Pd₄CuSn [C2/m]
functional: r²SCAN
atomic volume: 15 A^3/atom

HfTi₂Ir₂PdZnIn₂ [Amm2]
functional: PBEsol
atomic volume: 17 A^3/atom

Ba₂SnSiS₆ [C2]
functional: WC
atomic volume: 26 A^3/atom

V₂Ru₄GaSi [P4₂/mmc]
functional: r²SCAN
atomic volume: 13 A^3/atom